* trigonal magnesium chloride (0001) on top of trigonal MgO$_{2}$H$_{2}$(0001): r²SCAN+rVV10 separation work 0.192 J/m², shortest interfacial contact distance 2.42 Å, interfacial dipole energy -0.00207 eV